Calculated properties

Ca2 O6 V1 Y1 [P21/c] was studied in r2SCAN meta-GGA, where its effective mass of holes at 15° to the ab-plane normal equals 2.8 m₀, its hole mass along the b-axis equals 6.7 m₀ and its effective mass of holes at 15° to the a-axis equals 9.5 m₀.
Within r2SCAN+rVV10, Rb2 Se4 Ta1 Tl1 [I-42m] is found to have an effective mass of holes in the a–b plane of 4.9 m₀ and a mh* along c of 0.49 m₀.
Ag1 Co1 F5 [C2/m] was studied in r2SCAN+U, where its effective mass of holes at 2° to the c-axis equals 1.9 m₀, its hole mass along the b-axis equals 2.2 m₀ and its mh at 2° to the (100) plane normal equals 3.4 m₀.
Within r2SCAN meta-GGA, Na3 Pb2 S6 U1 [C2/m] is found to have an effective mass of holes in the a direction of 20 m₀ and a hole mass along the b-axis of 20 m₀.
SrMoF5 [C2/c] was studied in r2SCAN+U, where its effective mass of holes in the a direction equals 36 m₀ and its hole mass along the b-axis equals 44 m₀.
Within r2SCAN+U, Br4 Cs2 F2 U1 [C2/m] is found to have a hole mass along the b-axis of 4.2 m₀, a hole effective mass perpendicular to the ab plane of 7.5 m₀ and an effective mass of holes in the a direction of 14 m₀.
Within r2SCAN+U, La1 O8 Sr3 Ti2 [P1] is found to have a hole effective mass at 9° from [110] of 1.3 m₀ and a hole effective mass at 10° from [1−10] of 1.6 m₀.
La2HBr3 [C2/m] was studied in r2SCAN+rVV10, where its hole mass along the b-axis equals 1.1 m₀, its effective mass of holes at 2° to the c-axis equals 2.1 m₀ and its mh at 2° to the (100) plane normal equals 9.1 m₀.
Within r2SCAN meta-GGA, F6 K1 Rb1 Tc1 [P-31c] is found to have an effective mass of holes in the a–b plane of 40 m₀ and a mh* along c of 18 m₀.
Within r2SCAN meta-GGA, F5 K1 Na1 Nb1 O1 [Pna21] is found to have an effective mass of holes in the a direction of 42 m₀.
Within r2SCAN+rVV10, As1 Br1 Te1 [P3m1] is found to have an effective mass of holes in the a–b plane of 0.76 m₀ and a mh* along c of 0.64 m₀.
Within r2SCAN meta-GGA, F6 Ra1 Se1 [R-3m] is found to have an effective mass of holes in the a–b plane of 4.2 m₀ and a mh* along c of 1.7 m₀.
NaCeSe4 [P4/nbm] was studied in r2SCAN+rVV10, where its effective mass of holes in the a–b plane equals 2.6 m₀.
Within r2SCAN+rVV10, Rb2YScTe4 [P2/m] is found to have an effective mass of holes in the a direction of 0.35 m₀, a hole mass along the b-axis of 0.35 m₀ and a hole effective mass perpendicular to the ab plane of 2.7 m₀.
Within r2SCAN+rVV10, Br6 In1 Rb1 Th1 [P-31c] is found to have an effective mass of holes in the a–b plane of 23 m₀.
C8H5F [P21/c] was studied in r2SCAN+rVV10, where its hole effective mass at 10° from [101] equals 4.2 m₀, its hole mass along the b-axis equals 5.0 m₀ and its hole effective mass at 23° from [10−1] equals 12 m₀.
C18H12FNO3 [P-1] was studied in r2SCAN+rVV10, where its hole effective mass at 18° from [110] equals 5.0 m₀ and its hole effective mass at 16° from [1−10] equals 23 m₀.
Ba2NCl [R-3m] was studied in r2SCAN+rVV10, where its effective mass of holes in the a–b plane equals 1.8 m₀ and its mh* along c equals 3.1 m₀.
Within r2SCAN+U+rVV10, Br1 Cr3 I6 Se1 [P3m1] is found to have an effective mass of holes in the a–b plane of 1.3 m₀ and a mh* along c of 7.8 m₀.
Cl6 Np1 Ti1 [C2/m] was studied in r2SCAN+U+rVV10, where its [10−1] hole mass equals 1.7 m₀, its [101] hole mass equals 18 m₀ and its hole mass along the b-axis equals 31 m₀.
Within r2SCAN+rVV10, F12 Mg1 Sb2 [P-1] is found to have an effective mass of holes at 8° to the b-axis of 10 m₀ and a mh at 12° to the (100) plane normal of 21 m₀.
Within r2SCAN+rVV10, Sc2 Se6 Tl2 U1 [C2/m] is found to have a hole mass along the b-axis of 1.4 m₀, an effective mass of holes in the a direction of 1.7 m₀ and a hole effective mass perpendicular to the ab plane of 25 m₀.
Br2 Cl4 K2 Se1 [I4/mmm] was studied in r2SCAN+rVV10, where its effective mass of holes in the a–b plane equals 2.8 m₀ and its mh* along c equals 0.72 m₀.
Within r2SCAN+rVV10, Cl8 K1 Tl2 U1 [P2/m] is found to have an effective mass of holes at 2° to the c-axis of 3.1 m₀, a hole mass along the b-axis of 22 m₀ and a mh at 2° to the (100) plane normal of 29 m₀.